Li2HfN2 [P-3m1, #164]; r2SCAN+D4; mean atomic volume 10 Å^3/atom
CsSc10Te12 [P2/m]; r2SCAN; calculated band gap 0.0 eV